First-principles data

[optB88-vdW//rev-vdW-DF2] cyclohexa-1,3-diene on the Ru(10-11) surface, 0.93 nm² cell, chd: 1,3-cyclohexadiene (remark: not checked against measurements): average E_ads at 2.2 adsorbates/nm², negative for exothermic adsorption = -2.31 eV, average E_ads at 3.2 adsorbates/nm², negative for exothermic adsorption = -2.07 eV
[rev-vdW-DF2] an adlayer of C6H6 on Si-terminated C54-TiSi2(111), 1.82 nm² cell (remark: not checked against measurements; at best metastable in rev-vdW-DF2; a forced packing, past saturation; lies above a mixture of thinner and denser layers in rev-vdW-DF2): average E_ads at 3.9 adsorbates/nm², negative for exothermic adsorption = 0.82 eV
[optB88-vdW//rev-vdW-DF2] NO on Mo(110), 1.12 nm² cell (remark: at best metastable in rev-vdW-DF2; lies above a mixture of thinner and denser layers in rev-vdW-DF2): average E_ads at 15.2 adsorbates/nm², negative for exothermic adsorption = -2.42 eV
[r²SCAN+rVV10//rev-vdW-DF2] an adlayer of PF3 on Al/Co-terminated CoAl(110), 0.91 nm² cell (remark: not checked against measurements; a forced packing, past saturation; the slab's lower magnetic state isn't used): average E_ads at 6.6 adsorbates/nm², negative for exothermic adsorption = -1.66 eV
[rev-vdW-DF2] CH2CHCHCH2 on Rh(111), 1.01 nm² cell: average E_ads at 1.0 adsorbates/nm², negative for exothermic adsorption = -2.32 eV, average E_ads at 2.0 adsorbates/nm², negative for exothermic adsorption = -2.23 eV, average E_ads at 3.0 adsorbates/nm², negative for exothermic adsorption = -2.19 eV, average E_ads at 4.0 adsorbates/nm², negative for exothermic adsorption = -1.72 eV
[r²SCAN+rVV10//rev-vdW-DF2] cyclohexa-1,3-diene on the Ir(211) surface, 1.09 nm² cell, chd: 1,3-cyclohexadiene (remark: not checked against measurements; a forced packing, past saturation): average E_ads at 3.7 adsorbates/nm², negative for exothermic adsorption = -2.28 eV
[rev-vdW-DF2] NH3-covered Al-terminated θ-CuAl2(001), 1.46 nm² cell (remark: not checked against measurements): average E_ads at 0.7 adsorbates/nm², negative for exothermic adsorption = -0.91 eV, average E_ads at 2.7 adsorbates/nm², negative for exothermic adsorption = -0.85 eV, average E_ads at 4.1 adsorbates/nm², negative for exothermic adsorption = -0.75 eV, average E_ads at 5.5 adsorbates/nm², negative for exothermic adsorption = -0.68 eV
[r²SCAN+rVV10//rev-vdW-DF2] CH3* adlayer on hexagonal MoSi2(10-11) (Si termination), 1.07 nm² cell (remark: not checked against measurements): average E_ads at 0.9 adsorbates/nm², negative for exothermic adsorption = -2.46 eV, average E_ads at 2.8 adsorbates/nm², negative for exothermic adsorption = -2.37 eV, average E_ads at 3.7 adsorbates/nm², negative for exothermic adsorption = -2.32 eV, average E_ads at 5.6 adsorbates/nm², negative for exothermic adsorption = -2.26 eV